glassy InGaZnO4, O atom (neighbours Ga at 1.84 Å (which has 4 O), Zn at 1.88 Å (4 O), In at 2.16 Å (6 O); 2.37 Å from the defect) at interstitial H (charge 0; as H on metal; nearest metals Zn at 2.0 Å, Ga at 2.3 Å, Ga at 2.5 Å, Zn at 2.6 Å and Zn at 2.7 Å) | HSE06 on r2SCAN geometries (remark: a learned potential made the glass; the structure isn't a minimum in HSE06; this form is never the stable one in HSE06) | net s spin on the atom (in its PAW sphere) 0.004 electrons | net p spin on the atom (in its PAW sphere) 0.094 electrons